the gas-phase electron-impact dissociative ionization e + WI3 → WI2⁺ + I + 2e was studied in PBE0-D3(BJ)//ωB97X-D3(BJ) (remark: not checked against measurements), where its thermodynamic threshold energy at 0 K equals 10.79 eV.

the gas-phase ion-pair formation e⁻ + AlMe2 → AlMe⁺ + CH3⁻ + e⁻ was studied in PBE0-D3(BJ)//ωB97X-D3(BJ) (remark: not checked against measurements), where its thermodynamic threshold energy at 0 K equals 9.70 eV.

Within PBE0-D3(BJ)//ωB97X-D3(BJ), the gas-phase dissociative electron attachment e⁻ + SiCl2(NEtMe) → SiCl2 + NEtMe⁻ (remark: not checked against measurements) is found to have a thermodynamic threshold energy at 0 K of 1.81 eV.

Within r²SCAN-D4//ωB97X-D3(BJ), the gas-phase dissociative ionization e⁻ + RhCp(CO)(OH2) → RhCp(CO)⁺ + H2O + 2 e⁻ (remark: not checked against measurements) is found to have a thermodynamic threshold energy at 0 K of 7.64 eV.

the gas-phase electron-impact dissociative ionization e + IrClBr2 → IrClBr⁺ + Br + 2e was studied in CCSD(T)//ωB97X-D3(BJ) (remark: not checked against measurements; a ground state's spin is unsure), where its thermodynamic threshold energy at 0 K equals 11.79 eV.

the gas-phase DI process e⁻ + Si(SiH3)F → 2e⁻ + SiF⁺ + SiH3 was studied in PBE0-D3(BJ)//ωB97X-D3(BJ) (remark: not checked against measurements), where its thermodynamic threshold energy at 0 K equals 9.87 eV.

Within r²SCAN-D4//ωB97X-D3(BJ), the production of NF2⁻ plus CF3 by dissociative attachment of a free electron to vapor-phase CF3NF2 (parent molecule: pentafluoromethylamine) (remark: not checked against measurements) is found to have a thermodynamic threshold energy at 0 K of 1.54 eV.

Within CCSD(T)//ωB97X-D3(BJ), the gas-phase dissociative electron attachment e⁻ + SeMe(NHMe) → SeMe + NHMe⁻ (remark: not checked against measurements) is found to have a thermodynamic threshold energy at 0 K of 1.81 eV.

the gas-phase dissociative electron attachment e⁻ + Ru(Me-amd)2(CO)2 → Ru(Me-amd)(CO)2⁻ + Me-amd (Me-amd: N,N'-dimethylacetamidinato) was studied in PBE0-D3(BJ)//ωB97X-D3(BJ) (remark: not checked against measurements), where its thermodynamic threshold energy at 0 K equals 1.40 eV.

the gas-phase dissociative ionization e⁻ + GaMeF → GaF⁺ + CH3 + 2 e⁻ was studied in B2GP-PLYP-D3(BJ)//ωB97X-D3(BJ) (remark: not checked against measurements), where its thermodynamic threshold energy at 0 K equals 11.22 eV.

Within ωB97M-V//ωB97X-D3(BJ), the gas-phase dissociative electron attachment e⁻ + TaCl4(StBu) → TaCl3(StBu)⁻ + Cl (remark: not checked against measurements) is found to have a thermodynamic threshold energy at 0 K of 1.74 eV.

the gas-phase ion-pair formation e⁻ + InBr3(PMe3) → InBr3⁻ + PMe3⁺ + e⁻ was studied in B2GP-PLYP-D3(BJ)//ωB97X-D3(BJ) (remark: not checked against measurements), where its thermodynamic threshold energy at 0 K equals 6.83 eV.